Calculations on a defect pair of a carbon-for-boron substitution and a boron monovacancy in c-BN (charge 0, spin 1, about Cs symmetry, nucleus: B with 4 N at 1.52 to 1.59 Å, 3.05 Å from the atom with the most spin, mean of 2 alike) with HSE06 (remark: in a test radical the isotropic part was over 25% off the all-electron value) yield an a_iso(¹¹B) of -7.25 MHz and an A_dip(¹¹B) (A∥ = A_iso + 2A_dip) of 1.40 MHz.